{"compound": "elemental silicon", "system": "Ti_Si center", "method": "HSE", "nearest-neighbour distance dNN of Ti (neighbour: Si), charge 0 [Å]": 2.46, "Ti off-site displacement, q = 0 [Å]": 0.22}